DFT results

At the HSE06-D3//r2SCAN+rVV10 level, CF4 adsorbed on Si(111) with monolayer CH3 termination of the top Si atoms (not dissociated, surface concentration 0.87E14 cm-2) (remark: not checked against measurements) shows an E_ads (negative for stable adsorption) of -0.11 eV. At the RPA+rSE@PBEsol//r2SCAN+rVV10 level, HF on amorphous SiO2 with 4.1 Si-CH3 groups/nm² (not dissociated, surface concentration 0.69E14 cm-2) (remark: not checked against measurements; one small patch, and a learned potential made the glass) shows an E_ads (negative for stable adsorption) of -0.42 eV.